## tetragonal KInTe2 in I4/mcm
r2SCAN results
calculated least direct gap: 0.52 eV

## tetragonal AgO in P4_2/mmc, no spin
PBE results
shear modulus: 12 GPa
Young's modulus: 36 GPa

## BaAgCuS2 in P4/nmm
HSE06 results
calculated least direct gap: 1.67 eV

## cubic CsSnBr3
r2SCAN results
density: 4.13 g/cm³
energy above competing phases: -4 meV/atom
cohesive energy: 2.94 eV/atom

## tetragonal LaMnTl in P4/nmm
r2SCAN with spin-orbit coupling in second variation results
orbital moment of the most magnetic atom in r2SCAN: 0.007 μB

## monoclinic Co3CrI8 in C2/c
r2SCAN+U+rVV10 results
formation energy: -0.34 eV per atom

## orthorhombic YScSi3 in Pmmn
r2SCAN results
magnetic moment: 0.00 μB per atom

## AgGaCl5 in C2/m
r2SCAN+rVV10 results
largest atomic moment: 0.38 μB
magnetisation: 0.00 T
lead of parallel spins over the best other order: -4 meV per magnetic atom

## orthorhombic HoNiAl2 in Cmcm
r2SCAN results
formation energy: -0.69 eV per atom

## rhombohedral K4HgP2 in R-3m
r2SCAN+rVV10 results
formation energy: -0.48 eV per atom

## cubic GdCu4Au in F-43m
r2SCAN results
density: 11.31 g/cm³
energy above competing phases: -17 meV/atom
cohesive energy: 4.15 eV/atom
states at Fermi level: 0.49 per eV per atom

## tetragonal LaHfIr in P4/nmm
PBE results
magnetic moment: 0.00 μB per atom